Computed values

S at the [1-210](20-21) STGB in hcp Ru (tilt axis [1-210], boundary plane (20-21)), solute on the Ru site 1.2 Å away from the interface plane, boundary area of 0.72 nm² per solute atom; DFT (r2SCAN) (remark: this method missed its lab check); ΔE_seg (bulk Ru substitutional reference, negative = exothermic segregation): -1.59 eV
Ge dopant at the coincident-lattice interphase boundary between Ru(0001) and body-centred cubic Ta(110), most strongly compressed Ru site, area per solute 0.76 nm², surface cells matched 6:5, θ = 19.5°, ε(Ta) = 0.2% and -1.8%; DFT (r2SCAN) (remark: not checked against measurements; an idealized interface, with no sites tried inside the Ta); ΔE_seg (bulk Ru substitutional reference, negative = exothermic segregation): -0.06 eV
Cr at the coincidence interface of Ru(0001) with Si-terminated 3C-SiC(111), substituting for Ru 1.2 Å from the interface plane, one solute atom per 0.76 nm², matched at 4:3 surface cells, rotated by 30°, SiC strained by 1.4% and 1.4%; DFT (r2SCAN) (remark: not checked against measurements; an idealized interface, with no sites tried inside the SiC); ΔE_seg (bulk Ru substitutional reference, negative = exothermic segregation): 0.11 eV